| compound | space group | case | theory | remark | result |
|---|---|---|---|---|---|
| tetragonal AgCuZnGeTe4 | I-4, #82 | - | SOGGA | - | density of states within about 0.2 eV of the Fermi level 0.108 states/eV per atom |
| monoclinic K2TiBr4I2 | C2/m, #12 | at 1.5 gigapascals | DD-r2SCANH | - | onset of strong absorption (10 per μm) 2.859 eV; reflectance at 589 nm 15.69 %; refractive index at 589 nm 2.312; extinction coefficient at 589 nm 0.000; refractive index at 193 nm 1.834; extinction coefficient at 193 nm 0.310 |
| trigonal RbNiO6I | P312, #149 | at 4.5 gigapascals | DD-RSH-CAM | - | onset of strong absorption (10 per μm) 5.002 eV; reflectance at 589 nm 10.52 %; refractive index at 589 nm 1.960; extinction coefficient at 589 nm 0.000; refractive index at 193 nm 1.435; extinction coefficient at 193 nm 1.104 |
| monoclinic Nb8Co4SnSb3 | Cm, #8 | (100) plane strained biaxially by -3.6% | GGA-PBEsol | - | volume 16.7 Å³ per atom |
| AlB2-type ZrB2 | P6/mmm | +1% uniaxial strain along [0001] | r²SCAN | - | calculated band gap 0.00 eV |
| orthorhombic CoC4N2H4Cl2 | Cmmm, #65 | - | rev-vdW-DF2 | - | net moment 0.08 μB per atom |
| tetragonal manganese mononitride (MnN) | I4/mmm, #139 | (100) plane strained biaxially by +2% | r²SCAN | - | calculated band gap 0.00 eV |
| SrRuO3 | P63mc | at 10 GPa | r²SCAN | - | change in volume -10.04 % |
| Na2TlBr3 | Immm | - | HSE | - | calculated band gap 3.88 eV |
| monoclinic Re2GaC | C2/m, #12 | - | GGA-PBEsol | - | energy of formation 0.27 eV per atom |
| tetragonal Sc5PSe4 | I4/m, #87 | at 2 gigapascals | r²SCAN | - | volume 19.8 Å³ per atom |
| orthorhombic ordered Si0.5Ge0.375Sn0.125 | Pmm2, #25 | ε_biax = +4.5% in the (010) plane, all other strains zero | GFN1-xTB (tight binding) | without LO-TO splitting | top optical phonon 315 cm⁻¹ |